DFT results

## a-SiO2 on a-InGaZnO4, added N atom (bonded to 1 Si at 1.70 Å, 2 Zn at 1.95 to 2.18 Å and 1 In at 2.15 Å; 0.2 Å into the amorphous InGaZnO4 from the interface) at an O vacancy with 2 N in place of 2 O beside it (charge +2; 1.1 Å into the amorphous InGaZnO4 from the interface) in a stack
PBEsol ΔSCF on HSE06 geometries results
remark: atoms' shifts narrowly missed their lab check; one small model of the interface; includes a wider rearrangement of the stack; an unsure alignment
N 1s core-level binding energy referenced to the a-InGaZnO4 VBM (calibrated against one experimental line): 395.13 eV

## bare monoclinic HfO2(001), N atom (in C10H30N5Ta; bonded to 2 C and Ta, and to Hf of the surface; N-C 1.47 Å, N-Ta 2.32 Å, N-surface Hf 2.16 Å) of reacted Ta(NMe2)5 (split into C8H24N4Ta (on Hf and O) and C2H6N (on Hf)), coverage 0.95 per nm²
PBEsol ΔSCF on r²SCAN+rVV10 geometries results
remark: its lab check passed, but had no case like this; the surface is metastable, as it has a lower form; includes a rearrangement of the slab; other products may be lower
binding energy E_b of the nitrogen 1s level with respect to the vacuum level of the surface without adsorbates (calibrated to one measured line): 403.71 eV

## β-Si3N4 (0001) with surface densities of 6.0 nm⁻² for NH2 and 6.0 nm⁻² for NH, N atom (in C6H18N3Zr; bonded to 2 C and Zr; one of 2 alike) of the adsorbed product of the step N-Zr(NEtMe)3* + NH3 → N-Zr(NH2)(NEtMe)2* + HNEtMe (earlier: Zr(NEtMe)4 binds at N-H and loses NEtMe as HNEtMe), coverage 0.67 per nm²
PBEsol ΔSCF on r²SCAN+rVV10 geometries results
remark: its lab check passed, but had no case like this; the product may have lower forms
binding energy E_b of the nitrogen 1s level with respect to the vacuum level of the surface without adsorbates (calibrated to one measured line): 401.27 eV
nitrogen 1s core-electron binding energy shift (ΔCEBE) from the same level in the substrate: 0.72 eV

## AlN (10-10) face with all top aluminum sites singly occupied by NH2 and all top nitrogen sites singly occupied by hydrogen, surface N atom (bonded to H and Al, and to Si of the adsorbate; accepting an H bond from N; level with the adsorbate-free surface's top heavy atom) beside the adsorbed product of the step N-H* + SiCl4 → N-SiCl3* + HCl, coverage 1.08 per nm²
PBEsol ΔSCF on r²SCAN+rVV10 geometries results
remark: its lab check passed, but had no case like this; the product may have lower forms
binding energy E_b of the nitrogen 1s level with respect to the vacuum level of the surface without adsorbates (calibrated to one measured line): 401.06 eV
nitrogen 1s core-electron binding energy shift (ΔCEBE) from the same level in the substrate: 0.12 eV

## dried amorphous SiO2, with strained, exposed Si and 1.4 free OH per nm², N atom (bonded to 2 C and Si, and to Si of the surface) of intact adsorbed SiH(NMe2)3, coverage 0.69 per nm²
HSE06 ΔSCF on r²SCAN+rVV10 geometries results
remark: its lab check passed, but had no case like this; one small patch, and a learned potential made the glass; the surface is metastable, as it has a lower form; at best metastable, as a reacted form is lower
binding energy E_b of the nitrogen 1s level with respect to the vacuum level of the surface without adsorbates (calibrated to one measured line): 406.30 eV

## bare Si(100), with buckled dimers (p(2×2)), N atom (bonded to 2 C and Si, and to Si of the surface; one of 2 alike) of intact adsorbed SiH2(NEt2)2, coverage 0.42 per nm²
PBEsol ΔSCF on r²SCAN+rVV10 geometries results
remark: its lab check passed, but had no case like this; partly dissociated, with a bond stretched by over 18%; at best metastable, as a reacted form is lower
binding energy E_b of the nitrogen 1s level with respect to the vacuum level of the surface without adsorbates (calibrated to one measured line): 404.06 eV

## amorphous Al2O3 with 7.2 OH groups/nm², N atom (in C12H31MoN4; bonded to H, 2 C and Mo; donating an H bond to O) of reacted Mo(NtBu)2(NMe2)2 (turned into C12H31MoN4 (with H from the slab, on O)), coverage 0.45 per nm²
HSE06 ΔSCF on r²SCAN+rVV10 geometries results
remark: its lab check passed, but had no case like this; one small patch, and a learned potential made the glass; the surface is metastable, as it has a lower form; other products may be lower
binding energy E_b of the nitrogen 1s level with respect to the vacuum level of the surface without adsorbates (calibrated to one measured line): 405.18 eV

## TaN(001)/a-HfO2/TaN(001) (+4.8 O/nm²), added N atom (bonded to 1 Ta at 1.85 Å and 2 Hf at 2.14 to 2.19 Å; 2.1 Å into the amorphous HfO2 from the electrode's outer plane) at N on O's site (2.1 Å into the amorphous HfO2 from the electrode's outer plane) in a stack
PBEsol ΔSCF on r²SCAN geometries results
remark: atoms' shifts narrowly missed their lab check; one small model of the interface; the stack has a lower, rebuilt form; includes a wider rearrangement of the stack
N 1s CEBE (zero at E_F, scale calibrated to one measured line): 396.50 eV
N 1s core-level shift relative to the mean binding energy inside the defect-free electrode: -1.80 eV
initial-state contribution to the N 1s core-level shift relative to the mean line position inside the electrode without the defect: -1.95 eV
screening contribution to the N 1s binding-energy shift, referenced to the average inside the electrode of the defect-free stack: 0.15 eV

## bare NiSi(010), in the setting Pnma, whose b is the shortest axis, N atom (bonded to 2 C and Zr, and to Si of the surface; one of 2 alike) of intact adsorbed Zr(NMe2)4, coverage 0.44 per nm²
r²SCAN ΔSCF on r²SCAN+rVV10 geometries results
remark: its lab check passed, but had no case like this; the thin slab distorts; the surface is metastable, as it has a lower form; partly dissociated, with a bond stretched by over 18%
binding energy of the N 1s photoemission line (zero at the Fermi level, calibrated using one measured line): 399.02 eV

## hydroxylated bixbyite In2O3(111), with 3.4 bridging OH per nm², N atom (in H3N2; bonded to H and N, and to 2 In of the surface) of the adsorbed product of the step OH* + N2H4 → NHNH2* + H2O, coverage 0.56 per nm²
PBEsol ΔSCF on r²SCAN+rVV10 geometries results
remark: the product may have lower forms
binding energy E_b of the nitrogen 1s level with respect to the vacuum level of the surface without adsorbates (calibrated to one measured line): 403.40 eV

## adsorbate-free Ge(100) with buckled Ge-Ge dimers in a p(2×2) arrangement, N atom (bonded to 2 C and Sn, and to Ge of the surface; one of 2 alike) of intact adsorbed Sn(NMe2)4, coverage 0.78 per nm²
PBEsol ΔSCF on r²SCAN+rVV10 geometries results
remark: its lab check passed, but had no case like this; at best metastable, as a reacted form is lower; less sure, as electrons probably drifted into a level that the hole pulls down
binding energy E_b of the nitrogen 1s level with respect to the vacuum level of the surface without adsorbates (calibrated to one measured line): 403.96 eV

## bare Cu(100), N atom (in C2H6N; bonded to 2 C, and to 2 Cu of the surface) of reacted Sn(NMe2)4 (split into C6H18N3Sn (on Cu) and C2H6N (on Cu)), coverage 0.99 per nm²
RPBE ΔSCF on r²SCAN+rVV10 geometries results
remark: its lab check passed, but had no case like this; other products may be lower
binding energy of the N 1s photoemission line (zero at the Fermi level, calibrated using one measured line): 397.74 eV

## clean GaN(10-10), surface N atom (bonded to 3 Ga, and to Al of the adsorbate; level with the adsorbate-free surface's top heavy atom) beside reacted AlMe2(OiPr) (split into C4H10AlO (on Ga and N) and CH3 (on Ga)), coverage 1.01 per nm²
HSE06 ΔSCF on r²SCAN+rVV10 geometries results
remark: its lab check passed, but had no case like this; other products may be lower
binding energy E_b of the nitrogen 1s level with respect to the vacuum level of the surface without adsorbates (calibrated to one measured line): 401.52 eV
nitrogen 1s core-electron binding energy shift (ΔCEBE) from the same level in the substrate: -0.27 eV

## hydroxylated monoclinic ZrO2(001) surface (7.5 bridging OH/nm²), N atom (in C12H29N3Ta; bonded to 2 C and Ta) of the adsorbed product of the step O-H* + Ta(NtBu)(NEt2)3 → O-Ta(NtBu)(NEt2)2* + HNEt2, coverage 0.93 per nm²
PBEsol ΔSCF on r²SCAN+rVV10 geometries results
remark: its lab check passed, but had no case like this; the product may have lower forms
binding energy E_b of the nitrogen 1s level with respect to the vacuum level of the surface without adsorbates (calibrated to one measured line): 402.59 eV

## pristine tungsten (110) substrate, N atom (in C6H14N; bonded to 2 C, and to 2 W of the surface) of the adsorbed product of the step SiH3(NiPr2) → SiH3* + NiPr2*, coverage 0.88 per nm²
RPBE ΔSCF on r²SCAN+rVV10 geometries results
remark: its lab check passed, but had no case like this; the product may have lower forms
binding energy of the N 1s photoemission line (zero at the Fermi level, calibrated using one measured line): 398.38 eV

## clean GaAs(110), N atom (bonded to 2 C and Ti, and to Ga of the surface; one of 2 alike) of intact adsorbed Ti(NMe2)4, coverage 0.74 per nm²
r²SCAN ΔSCF on r²SCAN+rVV10 geometries results
remark: its lab check passed, but had no case like this
binding energy E_b of the nitrogen 1s level with respect to the vacuum level of the surface without adsorbates (calibrated to one measured line): 403.64 eV